{"formula": "adlayer of Me-amd on Al/Cu-terminated η2-CuAl(001) (axes b < c < a)", "case": "1.48 nm² cell, Me-amd: N,N'-dimethylacetamidinate", "xc": "optB88-vdW//rev-vdW-DF2", "remark": "not checked against measurements; the surface itself rearranges; at best metastable in rev-vdW-DF2; a forced packing, past saturation; may be far too high, as forms that rebuild the surface were set aside", "Ē_f per adsorbate (θ = 4.7 nm⁻², zero of energy: CH4(g), NH3(g), H2(g)) [eV]": 3.71}
{"formula": "an adlayer of HCOO on Ir(100)", "case": "1.19 nm² cell", "xc": "rev-vdW-DF2", "Ē_f per adsorbate (θ = 0.8 nm⁻², zero of energy: H2O(g), CH4(g), H2(g)) [eV]": 0.96, "Ē_f per adsorbate (θ = 2.5 nm⁻², zero of energy: H2O(g), CH4(g), H2(g)) [eV]": 0.95, "Ē_f per adsorbate (θ = 3.4 nm⁻², zero of energy: H2O(g), CH4(g), H2(g)) [eV]": 0.93, "Ē_f per adsorbate (θ = 5.0 nm⁻², zero of energy: H2O(g), CH4(g), H2(g)) [eV]": 0.93, "Ē_f per adsorbate (θ = 6.7 nm⁻², zero of energy: H2O(g), CH4(g), H2(g)) [eV]": 0.93, "Ē_f per adsorbate (θ = 7.6 nm⁻², zero of energy: H2O(g), CH4(g), H2(g)) [eV]": 1.16}
{"formula": "adlayer of iPr-amd on Al-terminated NiAl(100)", "case": "1.49 nm² cell, iPr-amd: N,N'-diisopropylacetamidinate", "xc": "r²SCAN+rVV10//rev-vdW-DF2", "remark": "not checked against measurements; a forced packing, past saturation", "Ē_f per adsorbate (θ = 2.7 nm⁻², zero of energy: CH4(g), NH3(g), H2(g)) [eV]": 6.78}